Formula & Symmetry & System & Theory & Result \\
\hline
WRu2Be & Fm-3m & 99Ru Mössbauer spectrum & DFT (r2SCAN) & isomer shift against Ru metal (Ru) -0.16 mm/s; quadrupole coupling (Ru) 0.00 mm/s \\
Ga$_2$Ru$_2$BaC & P4/mmm, tetragonal & 99Ru Mössbauer spectrum & DFT (r2SCAN) & isomer shift against Ru metal (Ru) -0.39 mm/s; quadrupole coupling (Ru) -0.27 mm/s; field gradient Vzz (Ru) -3.51 ×10²¹ V/m²; field gradient's asymmetry (Ru) 0.71 \\
GaRuCoMn & F$\bar{4}$3m, cubic & 99Ru Mössbauer spectrum & DFT (r2SCAN) & isomer shift against Ru metal (Ru) -0.26 mm/s; quadrupole coupling (Ru) -0.18 mm/s; field gradient Vzz (Ru) -2.27 ×10²¹ V/m²; field gradient's asymmetry (Ru) 0.00 \\
SnRu$_2$Y$_2$ & C2/c, monoclinic & 99Ru Mössbauer spectrum & DFT (r2SCAN) & isomer shift against Ru metal (Ru) 0.03 mm/s; quadrupole coupling (Ru) 0.09 mm/s; field gradient Vzz (Ru) 1.16 ×10²¹ V/m²; field gradient's asymmetry (Ru) 0.95 \\
CuRuLa & Imma, orthorhombic & 99Ru Mössbauer spectrum & DFT (r2SCAN) & isomer shift against Ru metal (Ru) -0.05 mm/s; quadrupole coupling (Ru) -0.41 mm/s; field gradient Vzz (Ru) -5.32 ×10²¹ V/m²; field gradient's asymmetry (Ru) 0.37 \\
TaCoRuGa & F-43m & 99Ru Mössbauer spectrum & DFT (r2SCAN) & isomer shift against Ru metal (Ru) -0.15 mm/s; quadrupole coupling (Ru) -0.04 mm/s; field gradient Vzz (Ru) -0.55 ×10²¹ V/m²; field gradient's asymmetry (Ru) 0.00 \\
La2RuAuC & P4/mmm & 99Ru Mössbauer spectrum & DFT (r2SCAN) & isomer shift against Ru metal (Ru) 0.03 mm/s; quadrupole coupling (Ru) -2.36 mm/s; field gradient Vzz (Ru) -30.5 ×10²¹ V/m²; field gradient's asymmetry (Ru) 0.00 \\
SnRuSc$_2$C & P4/mmm, tetragonal & 99Ru Mössbauer spectrum & DFT (r2SCAN) & isomer shift against Ru metal (Ru) -0.29 mm/s; quadrupole coupling (Ru) -1.29 mm/s; field gradient Vzz (Ru) -16.6 ×10²¹ V/m²; field gradient's asymmetry (Ru) 0.00 \\
SnRhRuNb & I$\bar{4}$m2, tetragonal & 99Ru Mössbauer spectrum & DFT (r2SCAN) & isomer shift against Ru metal (Ru) -0.42 mm/s; quadrupole coupling (Ru) -0.23 mm/s; field gradient Vzz (Ru) -2.99 ×10²¹ V/m²; field gradient's asymmetry (Ru) 0.00 \\
Ru$_2$VTa & P4/mmm, tetragonal & 99Ru Mössbauer spectrum & DFT (r2SCAN) & isomer shift against Ru metal (Ru) 0.07 mm/s; quadrupole coupling (Ru) -0.13 mm/s; field gradient Vzz (Ru) -1.68 ×10²¹ V/m²; field gradient's asymmetry (Ru) 0.00 \\
Ga$_3$RuSr & C2/m, monoclinic & 99Ru Mössbauer spectrum & DFT (r2SCAN) & isomer shift against Ru metal (Ru) -0.43 mm/s; quadrupole coupling (Ru) 0.12 mm/s; field gradient Vzz (Ru) 1.56 ×10²¹ V/m²; field gradient's asymmetry (Ru) 0.27 \\
CuRuY$_3$ & Pmmn, orthorhombic & 99Ru Mössbauer spectrum & DFT (r2SCAN) & isomer shift against Ru metal (Ru) 0.19 mm/s; quadrupole coupling (Ru) 0.48 mm/s; field gradient Vzz (Ru) 6.18 ×10²¹ V/m²; field gradient's asymmetry (Ru) 0.15 \\
IrRuSrP$_2$ & I$\bar{4}$m2, tetragonal & 99Ru Mössbauer spectrum & DFT (r2SCAN) & isomer shift against Ru metal (Ru) -0.45 mm/s; quadrupole coupling (Ru) 0.09 mm/s; field gradient Vzz (Ru) 1.14 ×10²¹ V/m²; field gradient's asymmetry (Ru) 0.00 \\
Ru$_2$V$_2$Ge & R$\bar{3}$m, rhombohedral & 99Ru Mössbauer spectrum & DFT (r2SCAN) & isomer shift against Ru metal (Ru) -0.22 mm/s; quadrupole coupling (Ru) -0.24 mm/s; field gradient Vzz (Ru) -3.07 ×10²¹ V/m²; field gradient's asymmetry (Ru) 0.00 \\
RuScB$_2$ & Pnma, orthorhombic & 99Ru Mössbauer spectrum & DFT (r2SCAN) & isomer shift against Ru metal (Ru) -0.12 mm/s; quadrupole coupling (Ru) 0.46 mm/s; field gradient Vzz (Ru) 5.94 ×10²¹ V/m²; field gradient's asymmetry (Ru) 0.68 \\
Y2MgRu2 & P4/mbm & 99Ru Mössbauer spectrum & DFT (r2SCAN) & isomer shift against Ru metal (Ru) 0.00 mm/s; quadrupole coupling (Ru) 0.44 mm/s; field gradient Vzz (Ru) 5.62 ×10²¹ V/m²; field gradient's asymmetry (Ru) 0.93 \\
BiGa2RuO8 & Cmmm & 99Ru Mössbauer spectrum & DFT (r2SCAN) & isomer shift against Ru metal (Ru) 0.08 mm/s; quadrupole coupling (Ru) -1.50 mm/s; field gradient Vzz (Ru) -19.4 ×10²¹ V/m²; field gradient's asymmetry (Ru) 0.69 \\
GaRhRuNb & I$\bar{4}$m2, tetragonal & 99Ru Mössbauer spectrum & DFT (r2SCAN) & isomer shift against Ru metal (Ru) -0.31 mm/s; quadrupole coupling (Ru) 0.21 mm/s; field gradient Vzz (Ru) 2.70 ×10²¹ V/m²; field gradient's asymmetry (Ru) 0.00 \\
RuHF$_5$ & C2/c, monoclinic & 99Ru Mössbauer spectrum & r2SCAN+rVV10 & isomer shift against Ru metal (Ru) -0.39 mm/s; quadrupole coupling (Ru) 0.25 mm/s; field gradient Vzz (Ru) 3.21 ×10²¹ V/m²; field gradient's asymmetry (Ru) 0.91 \\
RuW$_2$B$_2$ & Pnnm, orthorhombic & 99Ru Mössbauer spectrum & DFT (r2SCAN) & isomer shift against Ru metal (Ru) -0.20 mm/s; quadrupole coupling (Ru) 0.53 mm/s; field gradient Vzz (Ru) 6.90 ×10²¹ V/m²; field gradient's asymmetry (Ru) 0.44 \\
Ru$_2$ZrY & Fm$\bar{3}$m, cubic & 99Ru Mössbauer spectrum & DFT (r2SCAN) & isomer shift against Ru metal (Ru) -0.12 mm/s; quadrupole coupling (Ru) 0.00 mm/s \\
RuFe$_3$Sc$_2$ & R$\bar{3}$m, rhombohedral & 99Ru Mössbauer spectrum & DFT (r2SCAN) & isomer shift against Ru metal (Ru) 0.18 mm/s; quadrupole coupling (Ru) -0.49 mm/s; field gradient Vzz (Ru) -6.36 ×10²¹ V/m²; field gradient's asymmetry (Ru) 0.00 \\
RuMnLi$_2$O$_6$ & C2, monoclinic & 99Ru Mössbauer spectrum & DFT (r2SCAN) & isomer shift against Ru metal (Ru) 0.28 mm/s; quadrupole coupling (Ru) -0.84 mm/s; field gradient Vzz (Ru) -10.8 ×10²¹ V/m²; field gradient's asymmetry (Ru) 0.07 \\
ScTaRu2 & Fm-3m & 99Ru Mössbauer spectrum & DFT (r2SCAN) & isomer shift against Ru metal (Ru) -0.05 mm/s; quadrupole coupling (Ru) 0.00 mm/s \\